monoclinic BiYBr₆ [C2]
functional: r2SCAN+rVV10
ΔEf: -1.47 eV/atom